Simulation summary

YRhZnSi2 (I-4m2) by r2SCAN meta-GGA => quadrupole coupling size (Zn) 1.98 MHz, highest NQR line (Zn) 0.594 MHz, field gradient Vzz (Si) -1.09 ×10²¹ V/m², field gradient's asymmetry (Si) 0.77
tetragonal Pd<sub>3</sub>MnCa<sub>2</sub>Ge<sub>4</sub> (P-4m2) by r2SCAN meta-GGA => quadrupole coupling size (Mn) 10.7 MHz, highest NQR line (Mn) 3.20 MHz
KBe2F5 (C2) by r2SCAN meta-GGA => quadrupole coupling size (Be) 0.479 MHz, highest NQR line (Be) 0.240 MHz
orthorhombic ZnMgBaS<sub>3</sub> (Cmcm) by r2SCAN meta-GGA => quadrupole coupling size (Mg) 0.971 MHz, highest NQR line (Mg) 0.259 MHz, field gradient Vzz (Zn) -3.56 ×10²¹ V/m², field gradient's asymmetry (Zn) 0.34, quadrupole coupling size (Zn) 10.5 MHz, highest NQR line (Zn) 3.08 MHz
tetragonal ZrCs<sub>3</sub>OF<sub>5</sub> (I4mm) by r2SCAN meta-GGA => quadrupole coupling size (O) 3.24 MHz, highest NQR line (O) 0.972 MHz
monoclinic Bi<sub>2</sub>Ba<sub>6</sub>AsS (P2<sub>1</sub>/c) by r2SCAN+rVV10 => quadrupole coupling size (As) 26.9 MHz, highest NQR line (As) 15.5 MHz, field gradient Vzz (S) -1.44 ×10²¹ V/m², field gradient's asymmetry (S) 0.93, quadrupole coupling size (S) 2.41 MHz, highest NQR line (S) 1.37 MHz
monoclinic HgBiN (C2/m) by r2SCAN+rVV10 => quadrupole coupling size (N) 5.55 MHz, highest NQR line (N) 4.21 MHz
tetragonal PbCs<sub>2</sub>IBrCl<sub>2</sub> (I4mm) by r2SCAN+rVV10 => quadrupole coupling size (Cl) 15.6 MHz, highest NQR line (Cl) 7.84 MHz